We ran r²SCAN on Ti at the Sc position in scandium monosulfide in P6_3/mmc (1 in 18) and found that its average DOS within approximately ±0.4 eV of the Fermi level is 0.542 states/eV per atom, its spin polarisation of the electronic states near the Fermi level is -0.66 %, its net spin magnetic moment per cell is 1.203 μB and its maximum spin magnetic moment on a single atom is 1.101 μB. When neutral antisite Sr on the Ga sublattice in Sr3GaO in Pm-3m (40-atom cell) is calculated with TM, the average DOS within approximately ±0.4 eV of the Fermi level is 0.620 states/eV per atom. When neutral antisite Mo on the W sublattice in TaW2MoSe8 in P-6m2 (36-atom cell) is calculated with optB88-vdW, the average DOS within approximately ±0.4 eV of the Fermi level is 0.217 states/eV per atom. We ran r²SCAN on a neutral Ti-on-Sc antisite in ScHf2Zr4Ti in P4/mmm (32-atom cell) and found that its average DOS within approximately ±0.4 eV of the Fermi level is 1.413 states/eV per atom. When neutral antisite Pt on the Ni sublattice in Pt3NiCuAl3 in R3 (32-atom cell) is calculated with SG4, the average DOS within approximately ±0.4 eV of the Fermi level is 0.417 states/eV per atom. We ran GGA-PBEsol on Ti3O4 in I4/mmm and found that its average DOS within approximately ±0.4 eV of the Fermi level is 0.361 states/eV per atom. We ran GGA-PBEsol on P at the Se position in ordered In0.5Al0.5Se in I4/mcm (1 in 16) and found that its average DOS within approximately ±0.4 eV of the Fermi level is 0.196 states/eV per atom. When Hf at the vanadium position in V2NbMoS8 in Imm2 (1 in 4) is calculated with rVV10, the average DOS within approximately ±0.4 eV of the Fermi level is 0.489 states/eV per atom, the spin polarisation of the electronic states near the Fermi level is 20.89 %, the net spin magnetic moment per cell is 3.113 μB and the maximum spin magnetic moment on a single atom is 0.893 μB. When Br at the S position in NiRh2S4 in I4_1/amd (1 in 16) is calculated with r²SCAN, the average DOS within approximately ±0.4 eV of the Fermi level is 0.581 states/eV per atom. When Ca3Zn11 in Immm is calculated with vdW-DF-cx, the average DOS within approximately ±0.4 eV of the Fermi level is 0.378 states/eV per atom. We ran HSE on Cd at the Sc position in Y2ScAg in P4/mmm (1 in 8) and found that its average DOS within approximately ±0.4 eV of the Fermi level is 0.996 states/eV per atom. When Sc4P3S in Cmmm is calculated with HSE, the average DOS within approximately ±0.4 eV of the Fermi level is 0.198 states/eV per atom. When Sc3Ni4Ge2Si2 in Immm is calculated with HSE, the average DOS within approximately ±0.4 eV of the Fermi level is 0.312 states/eV per atom. We ran mBEEF on neutral antisite Fe on the Cr sublattice in Fe2CrCSn in P4/mmm (30-atom cell) and found that its average DOS within approximately ±0.4 eV of the Fermi level is 0.636 states/eV per atom, its spin polarisation of the electronic states near the Fermi level is -24.37 %, its net spin magnetic moment per cell is 39.52 μB and its maximum spin magnetic moment on a single atom is 2.801 μB. When neutral antisite Cu on the Ti sublattice (site 2 of 3) in Ti5CuAl4 in P4/mmm (40-atom cell) is calculated with GAM, the average DOS within approximately ±0.4 eV of the Fermi level is 0.915 states/eV per atom. We ran r²SCAN on Cu2C3S3 in P-1 (remark: doubtful: the average over energy may be far from the value at the Fermi level itself, and can even change the other way) and found that its average DOS within approximately ±0.4 eV of the Fermi level is 0.199 states/eV per atom. When Ir2GeB2 in I4/mmm is calculated with optPBE-vdW, the average DOS within approximately ±0.4 eV of the Fermi level is 0.379 states/eV per atom. When neutral antisite Pt on the Ge sublattice in Zr2PtGe2 in P4/mbm (30-atom cell) is calculated with r²SCAN (remark: doubtful: the average over energy may be far from the value at the Fermi level itself, and can even change the other way), the average DOS within approximately ±0.4 eV of the Fermi level is 0.420 states/eV per atom. When Ag at the Ni position in CoPt4Ni4 in I4/mmm (1 in 12) is calculated with rev-vdW-DF2, the average DOS within approximately ±0.4 eV of the Fermi level is 1.433 states/eV per atom, the spin polarisation of the electronic states near the Fermi level is -49.93 %, the net spin magnetic moment per cell is 17.75 μB and the maximum spin magnetic moment on a single atom is 1.843 μB. When neutral antisite La on the Y sublattice in LaY2Ga6 in P-31m (27-atom cell) is calculated with LAK, the average DOS within approximately ±0.4 eV of the Fermi level is 0.405 states/eV per atom. When Li at the Mg position in Ca2MgPt4Al3 in P-4m2 (1 in 4) is calculated with r²SCAN, the average DOS within approximately ±0.4 eV of the Fermi level is 0.391 states/eV per atom. When As substituting for Sb in Hf5Ga2Sb in Fmmm (1 in 4) is calculated with GGA-PBEsol, the average DOS within approximately ±0.4 eV of the Fermi level is 0.956 states/eV per atom. We ran r²SCAN on W substituting for Mo in Mo6GaSi in Pm-3 (1 in 24) and found that its average DOS within approximately ±0.4 eV of the Fermi level is 0.445 states/eV per atom. When vanadium at the Nb position (site 1 of 2) in monoclinic Nb6C5 (1 in 18) is calculated with r²SCAN, the average DOS within approximately ±0.4 eV of the Fermi level is 0.354 states/eV per atom. We ran TM on Na at the Ta position in 1T-tantalum disulfide in P-3m1 (11.1% Na) and found that its average DOS within approximately ±0.4 eV of the Fermi level is 0.360 states/eV per atom. When Cu substituting for Ni (site 4 of 4) in TiMoNi4Si9 in Cm (1 in 12) is calculated with r²SCAN, the average DOS within approximately ±0.4 eV of the Fermi level is 0.379 states/eV per atom. When Ti substituting for Si in FeSi in Pm-3m (1 in 16) is calculated with r²SCAN (remark: doubtful: the average over energy may be far from the value at the Fermi level itself, and can even change the other way), the average DOS within approximately ±0.4 eV of the Fermi level is 0.475 states/eV per atom. We ran r²SCAN on Ni at the Co position (next to 6 Co, 1 Ga and 6 Ge) in Co4GaGe3 in R3 (1 in 16) and found that its average DOS within approximately ±0.4 eV of the Fermi level is 0.407 states/eV per atom, its spin polarisation of the electronic states near the Fermi level is -17.76 %, its net spin magnetic moment per cell is 8.956 μB and its maximum spin magnetic moment on a single atom is 0.884 μB. When neutral antisite Pb on the Zr sublattice (17-fold site) in Zr5Pb3O in P6_3/mcm (36-atom cell) is calculated with WC, the average DOS within approximately ±0.4 eV of the Fermi level is 0.535 states/eV per atom. When Sn at the Sb position in Ti6CSb in R-3 (1 in 4) is calculated with MS-B86bl, the average DOS within approximately ±0.4 eV of the Fermi level is 0.763 states/eV per atom. When aluminum diboride in P6/mmm is calculated with BEEF-vdW, the average DOS within approximately ±0.4 eV of the Fermi level is 0.110 states/eV per atom. We ran r²SCAN on Hf6Sn2Ge in P-62m and found that its average DOS within approximately ±0.4 eV of the Fermi level is 0.393 states/eV per atom.